First-principles data

According to DFT (LDA), C40 NbSi2(0001) surface (d_slab = 10.9 Å) (remark: doubtful: it includes the strain energy of another functional's geometry) has a surface energy of 2.6 J/m².
At the SevenNet-0 (machine-learned potential) level, thortveitite-type In2Si2O7(110) surface (d_slab = 10.4 Å) shows a surface energy of 0.7 J/m².
At the PET-OMat-S (machine-learned potential) level, the (110) surface of MoRu [Pm-3m] (11.0 Å film) (remark: doubtful: the cells may differ in a second way, such as a distortion that only some of them made, so their differences needn't come from the stated change) shows a surface energy of 1.6 J/m².
At the PBE+D3(BJ) level, Cu2As(001) surface [#129] (d_slab = 17.8 Å) (remark: doubtful: it includes the strain energy of another functional's geometry) shows a surface energy of 1.4 J/m².
At the PW91 level, VSe(11-20) surface [#194] (d_slab = 3.6 Å) (remark: not the ground state; doubtful: it includes the strain energy of another functional's geometry) shows a surface energy of 0.2 J/m².
According to revPBE, Cd2ZnS3(100) surface [#5] (d_slab = 18.0 Å) (remark: doubtful: it includes the strain energy of another functional's geometry) has a surface energy of 0.4 J/m².
According to PET-MAD-S 1.6 (machine-learned potential), Zr2Ag(001) surface [#139] (d_slab = 6.1 Å) has a surface energy of 2.6 J/m².
At the DFT (PBE) level, CdHgZnTe3(010) surface [#8] (d_slab = 4.6 Å) shows a surface energy of 0.1 J/m².